Computed values

With r2SCAN+D3(BJ), we obtain for a neutral Se vacancy (site 8 of 8) in In3Ga5Se8 in P3m1 (64-atom cell, from the pure elements) an energy of formation of 2.29 eV.
With DFT-PBEsol, we obtain for neutral interstitial Zn (Zn_i) in Pd3ZnO6 in Cmmm, no. 65 (40-atom supercell, elemental reference states) an energy of formation of 1.29 eV.
With hybrid DFT (HSE06), we obtain for a neutral Mg monovacancy (V_Mg) (next to 10 Mg and 2 Nb) in Mg14NbCu in P-6m2, no. 187 (48-atom supercell, elemental reference states) (remark: doubtful: it includes the strain energy of another functional's geometry) an energy of formation of 1.60 eV.
Calculations on a neutral O vacancy (site 1 of 3) in CdSnGeO5 in C2/c (32-atom cell, from the pure elements) with MACE-MPA-0 (machine-learned potential) yield an energy of formation of 3.81 eV.
With DFT (r2SCAN), we obtain for neutral antisite Si on the Sn sublattice (Si_Sn) (site 4 of 6) in ordered Sn0.6Ge0.1Si0.3 in P1, no. 1 (30-atom supercell, elemental reference states) an energy of formation of 0.02 eV.
With r2SCAN+D3(BJ), we obtain for a neutral Ca vacancy in Ca3GeN3 in R-3 (28-atom cell, from the pure elements) (remark: doubtful: it includes the strain energy of another functional's geometry) an energy of formation of 3.97 eV.
Calculations on a neutral Ge vacancy (site 11 of 15) in Ge15Si in P1 (32-atom cell, Ge-rich) with DFT (r2SCAN) (remark: doubtful) yield an energy of formation of 2.58 eV.
Calculations on a neutral W monovacancy (V_W) in a sheet of WMoS2Te2 (36-atom supercell, elemental reference states) with DFT-PBEsol yield an energy of formation of 4.59 eV.
With DFT (LDA), we obtain for neutral antisite P on the Ga sublattice (P_Ga) (site 4 of 5) in Ga5Al2P7 in R3m, no. 160 (42-atom supercell, elemental reference states) (remark: doubtful: it includes the strain energy of another functional's geometry) an energy of formation of 2.69 eV.
Calculations on neutral interstitial He (He_i) in Cs2MgPb in Cmcm, no. 63 (32-atom supercell, elemental reference states) with PET-OMat-S+D3(BJ) (machine-learned potential) yield an energy of formation of 0.06 eV.
Calculations on a neutral Se vacancy in Ga3Se4 in P-43m (28-atom cell, Se-rich) with WC (remark: doubtful: it includes the strain energy of another functional's geometry) yield an energy of formation of -0.82 eV.
With MACE-MPA-0 (machine-learned potential), we obtain for a neutral Co-on-Mn antisite in MnCoNi6 in C2/m (32-atom cell, from the pure elements) an energy of formation of 0.27 eV.
Calculations on a neutral Ba monovacancy (V_Ba) in Ba2ZrMoO6 in I4/mmm, no. 139 (30-atom supercell, elemental reference states) with DFT (r2SCAN) yield an energy of formation of 4.69 eV.
With PET-OMAD-S (machine-learned potential), we obtain for a neutral Ru monovacancy (V_Ru) in RuRh2Pt6 in C2/m, no. 12 (36-atom supercell, elemental reference states) an energy of formation of 0.80 eV.
Calculations on neutral antisite Se on the In sublattice (Se_In) (site 1 of 3) in a sheet of ordered In0.875Ga0.125Se (32-atom supercell, elemental reference states) with DFT-PBEsol yield an energy of formation of 2.20 eV.
With LDA+SOC, we obtain for a neutral Al monovacancy (V_Al) (site 1 of 4) in Mg3LaAl8 in P3, no. 143 (36-atom supercell, elemental reference states) (remark: doubtful: it includes the strain energy of another functional's geometry) an energy of formation of 0.77 eV.
Calculations on a neutral Si vacancy (site 1 of 3) in Sn4Ge3Si3 in Cm (30-atom cell, from the pure elements) with DFT-PBEsol yield an energy of formation of 1.99 eV.
With DFT (r2SCAN), we obtain for a neutral Ge vacancy in In2SnGeTe4 in P2/m (32-atom cell, from the pure elements) an energy of formation of -0.32 eV.
Calculations on a neutral Sn vacancy (site 1 of 3) in TiFe6Sn6 in P6/mmm (39-atom cell, from the pure elements) with DFT (r2SCAN) (remark: not the ground state) yield an energy of formation of 1.98 eV.
With DFT-PBEsol, we obtain for neutral antisite Ga on the Ag sublattice (Ga_Ag) in LaAu4AgGa2 in R-3m, no. 166 (32-atom supercell, elemental reference states) (remark: doubtful) an energy of formation of -0.39 eV.
Calculations on a neutral O interstitial in Ti3Si in Pm-3n (32-atom cell, Si-rich) with hybrid DFT (HSE06) (remark: doubtful: it includes the strain energy of another functional's geometry) yield an energy of formation of -4.07 eV.
Calculations on neutral interstitial O (O_i) in HfTa5Mo6 in Immm, no. 71 (24-atom supercell, elemental reference states) with rMS-RPBEl (remark: doubtful: it includes the strain energy of another functional's geometry) yield an energy of formation of -2.33 eV.
Calculations on a neutral Sb vacancy (site 2 of 4) in InAl4AsSb4 in R3m (70-atom cell, from the pure elements) with SCAN+rVV10 (remark: doubtful: it includes the strain energy of another functional's geometry) yield an energy of formation of 2.78 eV.
Calculations on a neutral Zn-on-Cd antisite (site 3 of 3) in Cd3Zn3S4Te2 in Cm (36-atom cell, from the pure elements) with DFT-PBEsol yield an energy of formation of -0.13 eV.